Computed values

- AlTi2C [P6_3/mmc, No. 194], MAX structure, stretched along [0001] with every other stress component held at zero: r²SCAN true tensile stress at 1% strain 2.69 GPa, true tensile stress at 2.5% strain 6.53 GPa, true tensile stress at 5% strain 12.3 GPa, true tensile stress at 7.5% strain 17.0 GPa, true tensile stress at 10% strain 20.7 GPa, true tensile stress at 12.5% strain 23.5 GPa
- InGaZnO4 in the amorphous state, O atom (neighbours Ga at 1.87 Å (which has 3 O), In at 2.04 Å (5 O), In at 2.27 Å (5 O), Zn at 2.31 Å (4 O); 2.82 Å from the defect) at an O vacancy holding one H (charge 0; as H on metal; the missing O was bonded to 3 In and 1 Zn; nearest metals Zn at 1.8 Å, In at 2.2 Å, In at 2.4 Å, In at 2.6 Å and Zn at 3.0 Å): r²SCAN (remark: a learned potential made the glass; it may ionize in a larger cell; this form is never the stable one in HSE06) s-orbital spin population in the atom's PAW sphere 0.009 electrons, α minus β p-electron population in the atom's PAW sphere 0.067 electrons
- reaction Ni(CH2CHCH2)(Cp)* → Ni(CH2CCH2)(Cp)* + H* on Ni-terminated δ-Ni2Si(100) (axes b < a < c) precovered with 3.8 Cl per nm², A = 1.05 nm²: rev-vdW-DF2 (remark: the layer rearranges into a higher form than its reference, and a lower one may exist) d(C–H) at the transition state for the bond being cleaved 1.86 Å, absolute value of the transition-state imaginary frequency, frozen slab 437 cm^-1, net adsorbate charge at the transition state from Bader analysis -0.29 e, ZPE difference between transition state and initial state -0.17 eV
- a-In-Ga-O (cation ratio In:Ga = 1:2), In atom (bonded to 6 O at 2.09 to 2.26 Å), pristine structure from quench run 6: r²SCAN (remark: such values missed their lab check, which had only other elements; a learned potential made the glass) nuclear quadrupole interaction constant C_Q(¹¹⁵In) 153 MHz, electric-field-gradient (EFG) asymmetry η 0.29
- InAlP2 (P-4m2) with Cd on 6.25% of the In sites (6.8×10²⁰ cm⁻³), ordered alloy, periodic array of neutral dopants, at the undoped r2SCAN lattice, no spin-orbit coupling: HSE06 on r²SCAN geometries (remark: not checked against measurements) root-mean-square matrix element for hole scattering by dopants, multiplied by the cell volume, at wavevector transfer 0.55 Å⁻¹ and 0.19 eV from the band edge 88 eV Å³
- gaseous BMe(PH3), name: methyl(phosphine)boron: binary-encounter-Bethe (BEB) theory on G0W0 levels//ωB97X-D3(BJ) (remark: not checked against measurements; a ground state's spin is unsure) electron energy at the ionization cross section maximum 60 eV
- half-cell reaction [Mn(NH3)5(H2O)]³⁺(aq) + e⁻ ⇌ [Mn(NH3)5(H2O)]²⁺(aq): ωB97M-V/C-PCM//B3LYP-D4 with no outer waters and a literature proton hydration energy (remark: the same calculation in ωB97M-V/SMD missed its lab check) standard half-cell reduction potential versus SHE 1.56 V
- MoN [Pnma, No. 62], La_Mo: optB86b-vdW on r²SCAN geometries (remark: not checked against measurements; the perfect host can distort, which makes this less sure) dissolution energy of La with elemental bulk La and Mo as reference states 1.68 eV
- bare WC(0001), ending in W, ordered monolayer of the thiol C10H5F17S (R-SH → RS* + ½ H2, R = 1H,1H,2H,2H-perfluorodecyl), 2.28 molecules per nm², 1 per cell: optB88-vdW on rev-vdW-DF2 geometries (remark: not checked against measurements; noisy by about 0.05 eV) substrate work function before coating 5.07 eV
- Si_2Ge≡Ge• dangling bond with added F, near the SiO2/relaxed Si0.75Ge0.25(001) interface, within Si0.75Ge0.25, 1.4 Å from interface no. 1: HISS (remark: one site in one model; shallow levels aren't counted; a lower structure may be missing) charge state stable throughout the band gap of Si0.75Ge0.25 0.00 e
- thin-film GaN(0001) capacitor (wurtzite phase, NbO2-terminated SrNbO3(001) electrodes, short-circuited), 8 cation planes, cubic perovskite SrNbO3 electrodes strained to the film, single domain: PBEsol on r²SCAN+rVV10 geometries (remark: the same calculation in HSE06 missed its lab check; an interface reacted; sensitive to the k-mesh; in GaN, electron barriers came out too high and hole barriers too low) electron Schottky barrier height with polarization pointing away from the interface 0.56 eV, electron injection barrier at the electrode to which the polarization points 0.76 eV, φBp at the interface where P points from the electrode into the film 1.35 eV, hole barrier Φh at the interface with positive bound polarization charge 1.15 eV
- W [Im-3m], randomly placed Nb atoms on W sites, 12.0 per 100 lattice sites: GGA-PBEsol typical nearest-neighbor distance d(Nb–Nb) 2.96 Å, typical nearest-neighbor distance from Nb to W 2.73 Å, typical nearest-neighbor distance d(W–W) 2.71 Å
- an antiparallel bilayer of GaSe-type InTe in AbbA AccA stacking, sites lettered from the bottom, anions in capitals: optB86b-vdW (remark: not checked against measurements; sensitive to the choice of valence shells) relative energy with respect to AbbA BaaB stacking 105.77 meV per unit cell, interlayer distance between facing atomic planes 4.119 Å
- gaseous CuHCl, name: chlorohydridocopper: G0W0@ωB97X-D3(BJ)//ωB97X-D3(BJ) (remark: not checked against measurements) IE of occupied level 7, numbered from the top with degenerate levels merged 14.7 eV, IE of occupied level 8, numbered from the top with degenerate levels merged 15.2 eV, IE of occupied level 9, numbered from the top with degenerate levels merged 16.3 eV, IE of occupied level 10, numbered from the top with degenerate levels merged 23.9 eV
- corundum (Al2O3), nearest-neighbor Ca_Al–Hf_Al pair, charge +1, spin 1/2, about C1 symmetry, nucleus: Al with 6 O at 1.80 to 2.01 Å, 1.97 Å from the atom with the most spin: HSE (remark: the isotropic part lacks core polarization) aluminum-27 A-tensor principal value closest to zero -14.6 MHz, aluminum-27 A-tensor principal value ranked second by magnitude -15.8 MHz, principal ²⁷Al hyperfine coupling of largest magnitude -16.9 MHz
- H interstitial in amorphous In-Si-Zn-O (In:Si:Zn = 3:1:2), 145-atom model no. 2: HISS (remark: a learned potential made the glass; not checked against measurements) (+1/-1) transition level below the conduction band minimum (most stable site for each charge state, hydride only for charge -1) -0.36 eV, E_CBM − ε(+1/-1), each charge state in its own ground-state site -0.23 eV
- 3C-SiC [F-43m], B on Si's site next to B on Si's site, 3C polytype, charge -1, spin 1/2, about Cs symmetry, nucleus: C with 1 B at 1.79 Å and 3 Si at 1.88 Å, 2.72 Å from the atom with the most spin: r²SCAN on HSE06 geometries ∫(ρ↑ − ρ↓) dV over the atom's Voronoi cell 0.069 electrons
- a single Au adatom on Co(0001) under 1.5% of biaxial compression: r²SCAN+rVV10 (remark: this method missed its lab check on metal adatoms) adsorption energy relative to the free atom (negative = bound) -3.574 eV
- fluorine interstitial near the heterointerface of an amorphous Al2O3 film on amorphous InGaZn4O7, interface 1, 7.0 Å inside the a-InGaZn4O7, the +1 charge state binding to 1 In and 1 Zn, the -1 state to 1 In and 1 Zn: HSE (remark: one site in one model) total spin magnetisation in charge state -1 0.00 μ_B, shortest bond distance from the F atom, to a neighbouring Zn, charge state -1 2.026 Å, IAO partial charge on F (charge state -1) -0.66 e
- HF attack on a Ge(OH)3-OGe(OH)3 cluster representing GeO2 with Ge–O bond rupture in aqueous medium, 1 extra explicit water, etchant concentration 1 mol dm⁻³, secondary associative pathway (the lowest path found is another): PBE0-D3(BJ)/SMD//B3LYP-D4 (remark: this method missed its lab check) overall free-energy barrier ΔG‡ (25 °C, largest climb from the reactants or any earlier minimum) 43.1 kJ mol⁻¹
- (-111) surface of β-ZrF4, reaction Zr(C2H5)3* + F* + C2H6(g) → Zr(C2H5)4* + HF(g) at a top Zr atom (originally bonded to 6 F), cell area 1.80 nm²: RPBE//r²SCAN+rVV10 (remark: not checked against measurements) ligand-uptake reaction energy 3.08 eV
- clean Mo(110), band of the symmetric Mo-C stretch of CH2 bonded to C and two Mo (mixed with the skeletal bend at CH2 bonded to C and three Mo; one mode per cell) at the reacting site after the step Et* → CH2=CH2* + H* (earlier: Et is adsorbed alone), simulation cell of 1.1 nm²: r²SCAN+rVV10 (remark: not checked against measurements; the product may have lower forms) infrared intensity I⊥ (per cell, field perpendicular to the surface plane) 0.0 km/mol
- lone Ni atom adsorbed on Ag(111) with both in-plane lattice constants expanded by 3%: r²SCAN+rVV10 nearest-neighbour distance to Ag at the saddle point for the most facile hop 2.47 Å, adatom height at the transition state of the easiest hop, relative to the clean surface's outermost atom 1.73 Å, q_Bader at the saddle point of the easiest hop 0.10 e, abs(μ_spin) on the adatom (Hirshfeld, easiest-hop saddle) 1.11 μ_B
- bixbyite In2O3, C_i, charge state +4: r²SCAN minimum principal value of the onsite force-constant tensor Φii of the carbon atom 22.1 eV/Å², on-site force constant of C along the intermediate principal axis 71.2 eV/Å², on-site spring constant k_max of carbon in the direction of greatest stiffness 74.9 eV/Å²
- NaCl [Fm-3m, No. 225], under [100] uniaxial tensile stress: r²SCAN strain energy at 9.4% tensile strain 23.1 meV/atom, strain energy at 10% tensile strain 25.5 meV/atom
- a-Al2O3 on a-In3GaZn2O8, Al atom (bonded to 3 O at 1.72 to 1.80 Å and 1 Al at 2.75 Å; 1.6 Å from the defect's centre; 0.4 Å into the amorphous Al2O3 from the interface) at an O vacancy (charge 0; 1.2 Å into the amorphous Al2O3 from the interface) in a stack: PBEsol ΔSCF on HSE06 geometries (remark: atoms' shifts narrowly missed their lab check; one small model of the interface; the frozen core made Al's shifts 12% off in test molecules) change in the same atom's Al 2p binding energy on introducing the defect -0.44 eV, Al 2p core-level shift in the initial-state approximation, with respect to the same atom in the absence of the defect 0.09 eV, final-state relaxation contribution to the Al 2p BE shift vs. the same atom with no defect -0.53 eV
- alpha-quartz GeO2, nearest-neighbor F_O–H_i pair, charge +1, spin 1/2, about C1 symmetry, nucleus: O with 2 Ge at 1.77 to 1.78 Å, 2.42 Å from the atom with the most spin: HSE (remark: this charge is never the stable one; the sign means little, as η is near 1) ¹⁷O quadrupole coupling constant 6.53 MHz, EFG asymmetry (Vxx − Vyy)/Vzz 1
- GaN, nearest-neighbor B_Ga–V_Ga pair, charge 0, C1 symmetry, local vibrational mode: the 3rd highest of 6, in a phonon gap: PBEsol at r²SCAN's lattice (remark: its lab check passed, but had no case like this; the ground state's spin is unsure) harmonic frequency 471 cm^-1
- As2Se3 in the amorphous state, reaction As-As + HF → As-F + H-As of one molecule with one As-As bond, at one 2.57 Å bond picked for a low product, with the attacked As bonded to 2 Se and 1 As, and the leaving As to 2 Se and 1 As at angles of 97° and 98° to the bond: r²SCAN+rVV10 (remark: this method missed its lab check on reaction energies; a learned potential made the glass) ΔE_rxn (vs. free molecule + empty glass, negative = favourable) -0.07 eV
- a-In–Ga–Zn–O with cation ratio In:Ga:Zn = 2:1:2, O atom (bonded to 3 In and 1 Zn; 2.82 Å from the defect) at an O vacancy holding two H (charge +2; as one H on metal and a hydroxyl; the missing O was bonded to 3 In and 1 Zn; nearest metals Zn at 1.9 Å, In at 2.1 Å, In at 2.2 Å, Ga at 3.7 Å and In at 3.8 Å): r²SCAN (remark: not checked against measurements; a learned potential made the glass; without the cell's charged background, about 0.2 eV higher per unit of positive charge; with the core hole its sign may differ) O 1s BE shift (initial state only) vs. mean O BE of the defect-free film 0.15 eV, initial-state chemical shift of the O 1s XPS binding energy from the same atom's defect-free value 0.50 eV
- gas-phase Cl/N(CH3)2 exchange between IrCl(CO)3 and Al(N(CH3)2)3 yielding Ir(N(CH3)2)(CO)3 and Al(N(CH3)2)2Cl: ωB97X-D3(BJ) r(Ir–Cl) of the reacting bond in the first reactant 2.33 Å, first-reactant Mayer bond order for the Ir–Cl bond that undergoes reaction 0.75, Hirshfeld charge of Ir in the first reactant 0.00 e, length of the reacting Al–N bond in the second reactant 1.78 Å, BO_Mayer(Al–N) of the reacting bond in reactant 2 1.11, charge on the aluminum centre in the second reactant by Hirshfeld partitioning 0.58 e
- amorphous In-Ga oxide (In:Ga = 1:1), In atom (bonded to 6 O at 2.05 to 2.43 Å) (the higher in coupling of 2 such), defect-free, quenched sample 7: r²SCAN (remark: such values missed their lab check, which had only other elements; a learned potential made the glass) nuclear quadrupole interaction constant C_Q(¹¹⁵In) -202 MHz, electric-field-gradient (EFG) asymmetry η 0.65